Simulation summary

crystal & space group & method & remark & energy of mixing from VTe2 and VSe2 in the P-3m1 structure [meV/atom] \\
\hline
VTeSe & P2/m & r2SCAN+D3(BJ) & doubtful: the cell and its end members may not have kept one structure & 1.436 \\
V4Te7Se & P3m1 & HSEsol & doubtful: it includes the strain energy of another functional's geometry & -10.09 \\
V2TeSe3 & P-3m1 & r2SCAN+D3(BJ) & doubtful: the cell and its end members may not have kept one structure & 3.228 \\